First-principles data

We ran r2SCAN+U on FeSnF₆ (space group P1̄) and found that its crystallographic density D_x is 4.36 g/cc and its energy relative to competing phases is -55 meV/atom.
When NaBF₄ (space group I4̄2m) is calculated with r2SCAN, the crystallographic density D_x is 2.64 g/cc and the cohesive energy per atom is 4.97 eV atom⁻¹. Experimentally, NaBF4 (Cmcm) has a density of 2.47 g/cm³ (293.15 K).
We ran r2SCAN on CuMn(TeO₃)₂ (space group P2₁/c) and found that its formation energy per atom is -1.18 eV atom⁻¹.
When UTa3 (space group Fm-3m) is calculated with r2SCAN, the crystallographic density D_x is 17.08 g/cc, the energy relative to competing phases is 192 meV/atom, the cohesive energy per atom is 7.15 eV atom⁻¹ and the N(E_F) is 0.91 per eV per atom.
We ran LDA on Ba₃CeNiO₆ (space group R3̄c) (compare: mixture) and found that its volume in the local-density approximation is 15.27 A^3/atom, its E_form calculated within the LDA is -2.790 eV atom⁻¹ and its largest atomic magnetic moment in the local density approximation is 1.41 μB.
We ran r2SCAN on CaBeVN₃ (space group Cc) and found that its crystallographic density D_x is 3.47 g/cc, its energy relative to competing phases is 39 meV/atom and its cohesive energy per atom is 5.39 eV atom⁻¹.
We ran PBE on LiMgPS₄ (space group I4̄) and found that its formation energy per atom is -0.85 eV atom⁻¹.
When Rb₂ZnO₂ (space group I4/mmm) is calculated with PBE, the theoretical band-gap energy is 1.98 eV.